compound; system; theory; remark; A_iso(²⁵Mg) [MHz]; axial component b of the ²⁵Mg hyperfine tensor (A∥ = A_iso + 2b) [MHz]
magnesium oxide; Pd on the Mg site, charge 0, spin 1, about Oh symmetry, nucleus: Mg with 6 O at 2.10 to 2.11 Å, 2.98 Å from the atom with the most spin, mean of 12 alike; DD-PBE0 on HSE06 geometries; the isotropic part lacks core polarization; 0.36; -0.13